Computed values

half-Heusler CoNbSb
functional: r²SCAN
volume: 17 Å³/atom

ordered ScZn₀.₇₅Mg₀.₂₅ in R3̄m, no. 166
functional: optPBE-vdW
electronic density of states near the Fermi level (within about 0.2 eV): 1.013 states/eV per atom

NiAg3 in Pmmm
functional: EAM (force field)
remark: doubtful: it relaxed to a cell whose proportions differ from the given one's by over 8%
lowest Γ-point phonon frequency excluding acoustic modes (imaginary reported as negative): 77.64 cm⁻¹

Cd₃BeSeTe₃ in R3m, no. 160
functional: PET-OMAD-S (machine-learned potential)
remark: without LO-TO splitting
ω_max(Γ): 509 cm⁻¹

Na₂SrI₄ in C2/m, no. 12
functional: MS1
remark: doubtful
harmonic mean of the directional hole effective masses: 2.431 mₑ

La₂O in P6₃mc, no. 186
functional: WC
remark: doubtful: it includes the strain energy of another functional's geometry
ΔH_f: -1.8 eV per atom

VMo₃Ru₄ in P6̄m2, no. 187
functional: MACE-MPA-0 (machine-learned potential)
lowest Γ-point phonon frequency excluding acoustic modes (imaginary reported as negative): 38.94 cm⁻¹

Sr₂Co₃Ge in R3̄m, no. 166
functional: HSE06
remark: doubtful: the cell isn't fully relaxed
lowest Γ-point phonon frequency excluding acoustic modes (imaginary reported as negative): 43.09 cm⁻¹

HfTi₂ in P6/mmm, no. 191, using the HfZr₂ cell parameters
functional: HISS
lowest Γ-point phonon frequency excluding acoustic modes (imaginary reported as negative): -44.50 cm⁻¹

phi-AgIn₂, under 0.5 GPa pressure
functional: r²SCAN
electronic density of states near the Fermi level (within about 0.2 eV): 0.377 states/eV per atom

CdRu₂Al₃ in P4/mmm, no. 123
functional: PBEsol
lowest Γ-point phonon frequency excluding acoustic modes (imaginary reported as negative): 71.09 cm⁻¹

Ca₃SeC₃ in Cmmm, no. 65, +1.5% strain along [010], no Poisson relaxation
functional: r²SCAN
lowest Γ-point phonon frequency excluding acoustic modes (imaginary reported as negative): 61.14 cm⁻¹

YOsH₆ in R3̄m, no. 166
functional: MACE-MPA-0 (machine-learned potential)
remark: doubtful: it relaxed to a cell whose proportions differ from the given one's by over 8%
elastic stiffness coefficient c11: 147.8 GPa
elastic stiffness coefficient c12: 64.71 GPa
elastic stiffness coefficient c13: 69.56 GPa
elastic stiffness coefficient c33: 120.4 GPa
elastic stiffness coefficient c44: -7.42 GPa

baddeleyite-type TiO2 in P21/c, +1.5% biaxial strain in the (001) plane
functional: WC
computed direct band gap: 2.283 eV
measured: unstrained TiO2 (anatase, I41/amd): smallest direct gap = 3.5 eV

Pd₃FeCu₂ in P4/mmm, no. 123
functional: PBEsol
lowest Γ-point phonon frequency excluding acoustic modes (imaginary reported as negative): 109.5 cm⁻¹

ordered CsMg₀.₅Cd₀.₅Br₃ in Fm3̄m, no. 225
functional: r2SCAN+rVV10
computed band gap: 2.2 eV

Ti₂PtAl₃ in P3m1, no. 156
functional: PET-OMat-S (machine-learned potential)
remark: without LO-TO splitting
ω_max(Γ): 326 cm⁻¹

Ta₄CP₂N in P3̄m1, no. 164
functional: r²SCAN
volume: 13 Å³/atom

antiperovskite Sc3InN in Pm-3m, -2.4% uniaxial strain along [110]
functional: optB88-vdW
electronic density of states near the Fermi level (within about 0.2 eV): 0.478 states/eV per atom
total energy per atom referenced to zero strain: 6.789 meV per atom
σ_uniaxial (tensile > 0): -5.132 GPa

Hf2Ru in P4/mmm
functional: HSE06
electronic density of states near the Fermi level (within about 0.4 eV): 0.549 states/eV per atom

LiZrBi in P4/nmm, no. 129, using the ScZrBi cell parameters
functional: PBEsol
lowest Γ-point phonon frequency excluding acoustic modes (imaginary reported as negative): -71.79 cm⁻¹

TaNbCo in Fmmm
functional: TM
remark: doubtful: it includes the strain energy of another functional's geometry
ΔH_f: -0.2 eV per atom

BaAl2Se2Te2 in Cccm, -2% uniaxial strain along [100]
functional: PBEsol
static dielectric constant ε_0: 10

Rh₂CuAl₂ in P3m1, no. 156
functional: PBEsol
lowest Γ-point phonon frequency excluding acoustic modes (imaginary reported as negative): 144.6 cm⁻¹
ab-plane electron-phonon resistivity at room temperature: 19.60 uOhm cm
300 K lattice-scattering resistivity along c: 36.84 uOhm cm
λ_e-ph: 0.357
average distance an electron travels between collisions at room temperature: 7.088 nm